{"compound": "BAl5N6", "space_group": "R3", "system": "point defect V_N⁰ (site 4 of 4), 48-atom cell", "method": "PBE", "mean outward relaxation of the nearest neighbours around the defect [angstrom]": -0.056, "max. displacement of host atoms [angstrom]": 0.106}
{"compound": "lanthanum antimonide La2Sb", "space_group": "I4/mmm", "system": "point defect V_Sb⁰, 30-atom cell", "method": "PBEsol", "mean outward relaxation of the nearest neighbours around the defect [angstrom]": 0.022, "max. displacement of host atoms [angstrom]": 0.058}